DFT results

compound  system  method  remark  s contribution to the local spin moment in the PAW sphere [electrons]  p-orbital spin population in the atom's PAW sphere [electrons]  nd↑ − nd↓ in the atom's PAW sphere [electrons]
amorphous InGaZnO₄ cooled from the melt at 270 K/ps  Ga atom (neighbours O at 1.79, 1.89 and 1.91 Å; nearest metal Zn at 2.69 Å; 1.82 Å from the defect) with the most spin in its sphere at an O vacancy holding one H (charge 0; as H on metal; the missing O was bonded to 1 In, 1 Ga and 2 Zn; nearest metals Ga at 1.8 Å, Zn at 1.9 Å, Zn at 2.2 Å, In at 2.4 Å and Zn at 3.4 Å)  r²SCAN  a learned potential made the glass; it may ionize in a larger cell; this form is never the stable one in HSE06  0.066  0.068  0.010